Computed values

[DFT-r2SCAN] tetragonal BaWO4, Ti_{W}, sublattice concentration 1/8: total spin magnetic moment of the cell = 2 μ_B, largest local magnetic moment (spin contribution) = 0.445 μ_B
[optB88-vdW] tetragonal SrRh2Ga2 [P4/nmm, No. 129], (1 0 0) surface, t_film = 6.5 Å (remark: doubtful: it includes the strain energy of another functional's geometry): surface energy = 1.3 J/m2
[DFT-r2SCAN] chalcopyrite CuGaSe2 [I-42d], (110) surface, 5.9 Å film: electron affinity (EA) = 4.6 eV; vs experiment: CuGaSe2 (I-42d): electron affinity 4 eV
[PBEsol+D3(BJ)] monoclinic Ga3AlBAs5 [Cm, No. 8], (0 1 0) surface, t_film = 5.8 Å: electron affinity (EA) = 4.9 eV
[DFT-r2SCAN] Pt5Au4 [I4/mmm], (110) surface, 12.0 Å film: electronic DOS in a window of about ±0.2 eV centered on the Fermi energy = 0.926 states/eV per atom
[DFT-r2SCAN] BaPd2P [I41/amd]: unit cell dimension a = 5.166 angstrom, lattice parameter c = 15.50 angstrom
[DFT (LDA)] hexagonal CuAl5 [P-6m2, No. 187], neutral V_{Al} (site 2 of 3), 24-site supercell, μ_Cu at the Cu-rich limit (remark: doubtful: it includes the strain energy of another functional's geometry): defect formation energy = 0.5 eV
[rVV10] monoclinic CuAsF5 [C2/c, No. 15], nanosheet, 1-layer (remark: not the ground state): cleavage energy Ecl = 0.3 J/m2
[AM05] orthorhombic La2NiZn3 [Pmm2, No. 25], Cd_{Zn} (next to 1 Ni and 2 Zn), sublattice concentration 1/12: electronic DOS in a window of about ±0.4 eV centered on the Fermi energy = 0.853 states/eV per atom
[DFT-PBEsol] Ti6PtSn [Pm-3], neutral Pt vacancy, 32-atom cell: electronic DOS in a window of about ±0.4 eV centered on the Fermi energy = 1.227 states/eV per atom
[r2SCAN+rVV10] rhombohedral LaNiO3, substitutional vanadium on the Ni site, sublattice concentration 1/8: near-EF spin polarization = 88.56 %, total spin magnetic moment of the cell = 9 μ_B, largest local magnetic moment (spin contribution) = 1.379 μ_B
[DFT-HSE06] orthorhombic Ga2STe2 [Imm2, No. 44]: calculated E_gap = 2.4 eV
[DFT-PBEsol] Ru4Rh5 [I4/mmm], (100) surface, 8.0 Å film: electronic DOS in a window of about ±0.2 eV centered on the Fermi energy = 1.288 states/eV per atom
[r2SCAN+rVV10] oP10-CrB4, (0 0 1) surface, t_film = 4.2 Å: work function = 4.9 eV
[DFT-r2SCAN] BaPdGe3, slab cut parallel to the (100) plane, thickness ~9 Å, Rh replacing the outermost Pd atoms: work function = 3.6 eV
[DFT-PBEsol] monoclinic AlAsO4 [P2_1, No. 4], (1 0 0) surface, t_film = 8.9 Å (remark: doubtful: a missing or small moment may come from starting with too little spin, or none): calculated E_gap = 0.0 eV
[DFT (LDA)] Li2Ba2ZrS5 [C2/m], Pt substituting for Li, 1 in 6: total spin magnetic moment of the cell = 0.999 μ_B, largest local magnetic moment (spin contribution) = 0.348 μ_B
[DFT (LDA)] hexagonal ordered AlP0.5As0.5 [P-6m2, No. 187], (11-20) surface, t_film = 10.9 Å (remark: doubtful): work function = 5.7 eV
[DFT-r2SCAN] tetragonal Sr3YZn4 [P4/mmm, No. 123], (1 1 0) surface, t_film = 10.6 Å: electronic DOS in a window of about ±0.2 eV centered on the Fermi energy = 0.819 states/eV per atom
[OFR2] orthorhombic Ta2Au [Fmmm, No. 69], Zr_{Ta}, 12.5% Zr substitution: electronic DOS in a window of about ±0.4 eV centered on the Fermi energy = 0.749 states/eV per atom
[DFT-HSE06] TiTaMo4 [Cmmm] (remark: doubtful: it includes the strain energy of another functional's geometry): formation energy per atom = -0.2 eV atom⁻¹
[DFT-r2SCAN] tetragonal YB2C2 [I4/mcm, No. 140], (1 0 1) surface, t_film = 6.4 Å: surface energy = 1.8 J/m2
[PET-MAD-S 1.6 (machine-learned potential)] triclinic Pt4SSe5Te2 [P1, No. 1], neutral Pt_{Se} (site 3 of 5), relative to the pure elements, supercell of 24 atoms (remark: doubtful: it includes the strain energy of another functional's geometry): defect formation energy = 1.6 eV
[DFT-HSE06] rhombohedral CsYbCl3 [R-3m, No. 166], K_{Cs}, sublattice concentration 1/7 (remark: doubtful: it includes the strain energy of another functional's geometry): ΔE_sub = 0.5 eV
[DFT-PBEsol] trigonal Fe5Si [P-3m1, No. 164] (remark: doubtful: the average over energy may be far from the value at the Fermi level itself, and can even change the other way): electronic DOS in a window of about ±0.4 eV centered on the Fermi energy = 0.883 states/eV per atom, near-EF spin polarization = 5.10 %
[DFT-r2SCAN] monoclinic Ga3Al2NP4 [Cm, No. 8], (0 1 0) surface, t_film = 3.7 Å: valence band maximum below the vacuum level = 6.1 eV
[v2-sregTM] orthorhombic ScHfZr2 [Pnma, No. 62], (0 0 1) surface, t_film = 6.4 Å: electronic DOS in a window of about ±0.2 eV centered on the Fermi energy = 1.092 states/eV per atom
[DFT (LDA)] ZrCuGa [F-43m], (110) surface, 12.5 Å film: work function = 4.1 eV
[DFT-HSE06] monoclinic Sr3LaAg2Zn2 [Cm, No. 8]: formation energy per atom = -0.2 eV atom⁻¹
[DFT-PBEsol] monoclinic FeCoNiB3 [Cm, No. 8]: electronic DOS in a window of about ±0.4 eV centered on the Fermi energy = 0.468 states/eV per atom, near-EF spin polarization = -2.96 %, largest local magnetic moment (spin contribution) = 0.626 μ_B
[HISS] rhombohedral Sc2AsSe [R-3m, No. 166], (11-20) surface, t_film = 9.5 Å: work function = 3.2 eV
[r2SCAN+rVV10] Y4Al2O [I4/mmm]: calculated E_gap = 0.0 eV